Computed values

Sb₃Se₄ (#176) / GGA-PBEsol / formation enthalpy: -0.1 eV atom⁻¹
γ-glycine (C₂H₅NO₂), P = 1 GPa / r²SCAN+D3(BJ) / me*: 2.09 m_e
SrSn₄Se₄S (#71) / HSE / volume: 27 Å^3/atom
Co5Cu2 (Immm) / EAM (force field) (remark: without LO-TO splitting) / highest Γ-point phonon frequency: 301 1/cm